Computed values

Within r2SCAN meta-GGA, CaZr2Ir2 [I4/mmm, #139] is found to have an area-weighted mean surface energy from the Wulff construction of 1.255 J/m^2, a Wulff area ratio A_{hkl}/A_total for the dominant form of 32 %, a Wulff shape flatness of 1.06, a crystal elongation from the Wulff construction of 1, a sphericity of the equilibrium crystal shape of 0.96 and a 5 nm particle formation energy of -0.419 eV/atom.

YFe10Si2 [C2/m, #12] was studied in r2SCAN meta-GGA, where its area-weighted mean surface energy from the Wulff construction equals 2.083 J/m^2, its Wulff area ratio A_{hkl}/A_total for the dominant form equals 27 %, its Wulff shape flatness equals 1.01, its crystal elongation from the Wulff construction equals 1.04, its sphericity of the equilibrium crystal shape equals 0.96 and its 5 nm particle formation energy equals 0.026 eV/atom.

Within DFT (PBEsol), Mg5Ta3N8 [R-3m, #166] is found to have an area-weighted mean surface energy from the Wulff construction of 1.28 J/m^2, a Wulff area ratio A_{hkl}/A_total for the dominant form of 100 %, a Wulff shape flatness of 1, a crystal elongation from the Wulff construction of 1.01, a sphericity of the equilibrium crystal shape of 0.81 and a 5 nm particle formation energy of -1.080 eV/atom.

Within r2SCAN meta-GGA, FeNi7 [P4/mmm] is found to have an area-weighted mean surface energy from the Wulff construction of 2.312 J/m^2, a Wulff shape flatness of 1.01, a crystal elongation from the Wulff construction of 1, a sphericity of the equilibrium crystal shape of 0.93 and a 5 nm particle formation energy of 0.143 eV/atom.

Within r²SCAN+rVV10, CaPt2Zn2 [I4/mmm, #139] is found to have an area-weighted mean surface energy from the Wulff construction of 1.306 J/m^2, a Wulff area ratio A_{hkl}/A_total for the dominant form of 39 %, a Wulff shape flatness of 1, a crystal elongation from the Wulff construction of 1.07, a sphericity of the equilibrium crystal shape of 0.95 and a 5 nm particle formation energy of -0.530 eV/atom.

Within r²SCAN+rVV10, Sn2Te2Se [Pnma, #62] is found to have an area-weighted mean surface energy from the Wulff construction of 0.32 J/m^2, a Wulff area ratio A_{hkl}/A_total for the dominant form of 36 %, a Wulff shape flatness of 1.23, a crystal elongation from the Wulff construction of 1.575, a sphericity of the equilibrium crystal shape of 0.90 and a 5 nm particle formation energy of -0.193 eV/atom.

Within DFT-LDA, ScHfSn [P4/nmm, #129] is found to have an area-weighted mean surface energy from the Wulff construction of 1.32 J/m^2, a Wulff area ratio A_{hkl}/A_total for the dominant form of 40 %, a Wulff shape flatness of 1.678, a crystal elongation from the Wulff construction of 1, a sphericity of the equilibrium crystal shape of 0.87 and a 5 nm particle formation energy of -0.315 eV/atom.

Within r2SCAN meta-GGA, Sc4HfN4 [C2/m] is found to have an area-weighted mean surface energy from the Wulff construction of 1.49 J/m^2, a Wulff area ratio A_{hkl}/A_total for the dominant form of 64 %, a Wulff shape flatness of 1.039, a crystal elongation from the Wulff construction of 1.03, a sphericity of the equilibrium crystal shape of 0.82 and a 5 nm particle formation energy of -1.761 eV/atom.

Within r2SCAN meta-GGA, GdAsTe [Pnma, #62] is found to have an area-weighted mean surface energy from the Wulff construction of 0.73 J/m^2, a Wulff area ratio A_{hkl}/A_total for the dominant form of 29 %, a Wulff shape flatness of 1.07, a crystal elongation from the Wulff construction of 1.017, a sphericity of the equilibrium crystal shape of 0.95 and a 5 nm particle formation energy of -1.202 eV/atom.

Within DFT-LDA, Y2C [R-3m, #166] is found to have an area-weighted mean surface energy from the Wulff construction of 1.06 J/m^2, a Wulff shape flatness of 1.47, a crystal elongation from the Wulff construction of 1, a sphericity of the equilibrium crystal shape of 0.88 and a 5 nm particle formation energy of -0.132 eV/atom.

Within DFT (PBEsol), SrPd [Cmcm, #63] is found to have an area-weighted mean surface energy from the Wulff construction of 0.62 J/m^2, a Wulff area ratio A_{hkl}/A_total for the dominant form of 49 %, a Wulff shape flatness of 1.49, a crystal elongation from the Wulff construction of 1.02, a sphericity of the equilibrium crystal shape of 0.87 and a 5 nm particle formation energy of -0.406 eV/atom.

Within r²SCAN+rVV10, SrGa2As2 [R-3m, #166] is found to have an area-weighted mean surface energy from the Wulff construction of 0.61 J/m^2, a Wulff area ratio A_{hkl}/A_total for the dominant form of 98 %, a Wulff shape flatness of 1, a crystal elongation from the Wulff construction of 1.28, a sphericity of the equilibrium crystal shape of 0.80 and a 5 nm particle formation energy of -0.641 eV/atom.